rev-vdW-DF2 run on GaBNAs [P3m1] finished: E_form = -0.33 eV atom⁻¹
r²SCAN run on Cd4STe2Se [Pmm2] finished: E_form = -0.64 eV atom⁻¹
LDA run on WAg [Cmmm] finished: E_form = 0.60 eV atom⁻¹
LDA run on manganese sulfide (MnS) [Fm-3m] (remark: not the ground state; doubtful: it includes the strain energy of another functional's geometry) finished: E_form = -0.33 eV atom⁻¹; vs observed: MnS (cubic): formation enthalpy -214.2 kJ/mol (298 K)
GGA-PBEsol run on platinum digermanide (PtGe2) [Pnnm] (remark: doubtful: it includes the strain energy of another functional's geometry) finished: E_form = -0.38 eV atom⁻¹
LDA run on Sn3SiO8 [R-3] (remark: doubtful: it includes the strain energy of another functional's geometry) finished: E_form = -2.14 eV atom⁻¹
GGA-PBE run on Mg2FeVO6 [P4/mmm] (remark: doubtful: it includes the strain energy of another functional's geometry) finished: E_form = -1.83 eV atom⁻¹
LDA run on γ-stannous fluoride finished: E_form = -2.58 eV atom⁻¹; vs observed: SnF2 (monoclinic, C2/c): formation enthalpy -649 kJ/mol, or -2.24 eV/atom
r²SCAN run on Sr2SnTiO6 [I4/m] (remark: doubtful: it includes the strain energy of another functional's geometry) finished: E_form = -3.00 eV atom⁻¹
MACE-MPA-0 (machine-learned potential) run on NbW2 [P-3m1] finished: E_form = 0.40 eV atom⁻¹
LDA run on Ca2Al3As3 [P4mm] (remark: doubtful: it includes the strain energy of another functional's geometry) finished: E_form = -0.49 eV atom⁻¹
vdW-DF-cx run on LaYAl2S6 [R32] finished: E_form = -1.84 eV atom⁻¹
PBE+U run on Eu2Hg6Al3 [R-3c] finished: E_form = -0.26 eV atom⁻¹
GGA-PBEsol run on Ta2N [I41/amd] finished: E_form = -0.98 eV atom⁻¹; vs observed: Ta2N (phase not stated): formation enthalpy -65 kcal/mol (298 K)
SevenNet-0 (machine-learned potential) run on GaAlN2 [P3m1], P3m1 order with 33% unlike pairs finished: E_form = -0.99 eV atom⁻¹
GGA-PBEsol run on Li2AlGa2As [P3m1] finished: E_form = -0.26 eV atom⁻¹
GGA-PBEsol run on Au8O3S [P-42m] finished: E_form = 0.08 eV atom⁻¹
GGA-PBE run on MnHI [P63/mmc] finished: E_form = 0.02 eV atom⁻¹
PBE+U run on SrEu2C18 [P4/mmm] finished: E_form = 1.67 eV atom⁻¹
revTPSS run on TaW7 [P2/m] (remark: doubtful: it includes the strain energy of another functional's geometry) finished: E_form = -0.04 eV atom⁻¹
GGA-PBEsol run on CoPtIr2Si4 [Pm] (remark: doubtful: it includes the strain energy of another functional's geometry) finished: E_form = -0.69 eV atom⁻¹
LDA run on ZnCdPbO3 [P4mm] (remark: doubtful: it includes the strain energy of another functional's geometry) finished: E_form = -1.02 eV atom⁻¹
LDA run on WTa3S3Se5 [Pm] (remark: doubtful: it includes the strain energy of another functional's geometry) finished: E_form = -0.93 eV atom⁻¹
PET-MAD-S 1.6 (machine-learned potential) run on Cd2STe [P3m1], P3m1 order with 38% unlike pairs finished: E_form = -0.66 eV atom⁻¹
PBEsol+D3 run on In2GaP3 [I-4m2] (remark: doubtful: it includes the strain energy of another functional's geometry) finished: E_form = -0.26 eV atom⁻¹
r²SCAN run on Al2NP [R3m] (remark: doubtful: it includes the strain energy of another functional's geometry) finished: E_form = -0.79 eV atom⁻¹
GGA-PBEsol run on Ru2Ni [P-62m] finished: E_form = 0.11 eV atom⁻¹
GGA-PBE run on CdZnSi2O6 [R3] finished: E_form = -2.02 eV atom⁻¹
r²SCAN run on silicon diselenide (SiSe2) [P6222] finished: E_form = -0.23 eV atom⁻¹; vs observed: SiSe2 (phase not stated): formation enthalpy -0.6136 eV/atom (single crystal, 298.15 K, fluorine combustion calorimetry)
r²SCAN run on MoFeB2 [I41md] (remark: doubtful: it includes the strain energy of another functional's geometry) finished: E_form = -0.34 eV atom⁻¹
SevenNet-l3i5 (machine-learned potential) run on lanthanum hafnate (La2Hf2O7) [Cmc21] finished: E_form = -3.54 eV atom⁻¹
GGA-PBE run on Ge2ZrSiN4 [I-4] finished: E_form = -0.29 eV atom⁻¹